First-principles data

According to HSE06 with r2SCAN's spin-orbit shift, a bilayer with Mo$_{0.25}$W$_{0.75}$S$_2$ on top of WSe$_2$ has a theoretical lower sheet's gap of 1.72 eV and a theoretical upper sheet's gap of 2.05 eV.
According to r2SCAN+rVV10 with HSE06 band edges, VNi3(001) (I4/mmm) on a BaNiO3(11-20) (P6_3/mmc) substrate (remark: this method failed a lab check: a barrier's change between two metals on one substrate) has an electron barrier of 0.382 eV and a hole barrier of 2.82 eV.
According to r2SCAN+rVV10, the Os (0001)/1L SnSe$_2$ contact (remark: the sheet didn't stay whole) has a unrelaxed work of separation of 5.65 J/m², a spacing of 1.88 Å, a work function of the contact of 5.34 eV and a change of vacuum level on adding the sheet of -0.120 eV.
According to r2SCAN meta-GGA, monoclinic Sr$_3$TeO$_6$ in P2$_1$/c has a density of 5.42 g/cm³, an energy above competing phases of 6 meV/atom and a cohesive energy of 5.02 eV/atom.
At the r2SCAN+rVV10 with HSE06 band edges level, Fm-3m CaS(100) on I4/mcm SrS2(112) shows a valence offset (film less substrate) of -1.31 eV and a conduction offset (film less substrate) of -0.294 eV.
According to r2SCAN+rVV10, Pnna BiTaO4(010) on Pbca HfO2(011) has a work of separation of 1.44 J/m², a shortest distance across of 2.04 Å and an interface dipole of -1.13 eV.
At the r2SCAN+rVV10 level, MnGa (001) deposited on RbCaF$_3$ (100) shows a shortest distance across of 2.03 Å.
According to r2SCAN with hybrid band edges, the amorphous Hf$_2$Y$_2$O$_7$–GaN interface (remark: a learned potential made the glass) has a hole barrier of 1.30 eV.
According to r2SCAN+rVV10, the B$_2$O$_3$ (01$\bar{1}$1) (trigonal boria type)–Cu$_3$Au (111) interface has a spacing of 2.51 Å.
According to r2SCAN+rVV10 with HSE06 band edges, InGaN$_2$ (100) [wurtzite (11-20)] grown on Ca$_3$WO$_6$ (001) has a valence offset (film less substrate) of 2.53 eV and a conduction offset (film less substrate) of -0.492 eV.
According to r2SCAN+rVV10, Mg$_3$NF$_3$ (100) deposited on CsPbCl$_3$ (100) has a work of separation of 0.800 J/m², a shortest distance across of 2.58 Å and an interface dipole of -0.393 eV.
At the r2SCAN+rVV10 level, P63/mmc Zr2InN(0001) on Cmcm InPO4(001) (remark: this method failed a lab check: work of separation) shows a work of separation of 3.20 J/m².
At the r2SCAN+rVV10 with HSE06 band edges level, an Ir (100)/NiO (100) stack (remark: this method failed a lab check: a barrier's change between two metals on one substrate) shows an electron barrier of 2.81 eV and a hole barrier of 1.82 eV.
At the r2SCAN+rVV10 with HSE06 band edges level, a NbIr$_3$ (100)/KGa$_3$ (112) stack (remark: this method failed a lab check: a barrier's change between two metals on one substrate) shows an electron barrier of 0.487 eV and a hole barrier of 0.0321 eV.
According to r2SCAN+rVV10, monoclinic HfZrO$_4$ (102) [ferroelectric hafnia (210)] deposited on BaTiSi$_3$O$_9$ (11$\bar{2}$0) has a shortest distance across of 1.61 Å.
According to r2SCAN+rVV10, SiO$_2$ (001) (P4$_1$2$_1$2) deposited on LiZnN (100), lattice match 2 has a work of separation of 3.07 J/m², a shortest distance across of 1.70 Å and an interface dipole of 3.76 eV.